Simulation summary

Crystal; Symmetry; lab value; Method; Remark; Enthalpy of formation [eV/atom]
lithium mercury sulfide Li2HgS2; I4/mmm; -; BEEF-vdW; -; -0.8
cadmium mercury telluride Cd6HgTe7; R3m; -; PET-OMat-S (machine-learned potential); -; -0.4
Ca-Au-In compound Ca2AuIn; P4/mmm; -; HSE06 hybrid DFT; doubtful: it relaxed to a cell whose proportions differ from the given one's by over 8%; -0.6
La3AsPSe; C2/c; -; r²SCAN+SOC; -; -2.0
lithium rhodium selenide LiRhSe2; R3m; -; rSCAN; doubtful: it includes the strain energy of another functional's geometry; -0.8
Li2PbGeTe2SSe; Cm; -; optPBE-vdW; -; -0.7
zinc-blende beryllium telluride; -; -; MACE-MPA-0 (machine-learned potential); -; -0.4
yttrium orthoaluminate; R32; YAlO3 (perovskite, Pnma): formation enthalpy -1813.4 kJ/mol, or -3.7589 eV/atom (298 K); GGA-PBEsol; -; -3.2
PbZnSe2; P63mc; -; OFR2; doubtful: it includes the strain energy of another functional's geometry; -0.5
Mg3InGaO6; R3m; -; DFT-LDA; -; -2.6
cesium triiodide; R-3m; CsI3 (orthorhombic, Pnma): formation enthalpy -361 kJ/mol; r²SCAN+rVV10+SOC; -; -1.2
MoW3N4; Amm2; -; HSE06 hybrid DFT; doubtful: it includes the strain energy of another functional's geometry; -0.1